SiCO$_4$ (P2/c, monoclinic) was studied in r²SCAN+rVV10, where its density equals 2.07 g/cm3, its energy above the convex hull of competing phases equals 29 meV atom⁻¹ and its atomization energy per atom equals 6.18 eV atom⁻¹.
Sr$_2$Ge$_2$Si (Pmmn, orthorhombic) was studied in r²SCAN, where its density equals 4.14 g/cm3, its energy above the convex hull of competing phases equals -8 meV atom⁻¹, its atomization energy per atom equals 3.80 eV atom⁻¹ and its electronic DOS g(E$_F$) equals 0.22 per eV per atom.
CaRu2Ge2 (I4/mmm) was studied in r²SCAN, where its density equals 7.13 g/cm3, its energy above the convex hull of competing phases equals -78 meV atom⁻¹, its atomization energy per atom equals 5.05 eV atom⁻¹ and its electronic DOS g(E$_F$) equals 0.38 per eV per atom.
Mg$_2$V$_3$S$_5$ (P$\bar{6}$m2, hexagonal) was studied in r²SCAN, where its density equals 3.63 g/cm3, its energy above the convex hull of competing phases equals 23 meV atom⁻¹ and its atomization energy per atom equals 4.66 eV atom⁻¹.